We ran r²SCAN+rVV10 on NaLiBe2As2 (P-3m1) and found that its ΔEf is -0.5 eV/atom. We ran r2SCAN on Heusler LaAu2In and found that its ρ_calc is 11.52 g/cm³, its formation energy with respect to competing phases is 21 meV per atom, its energy of cohesion is 4.06 eV/atom and its density of states at the Fermi level is 0.44 per eV per atom.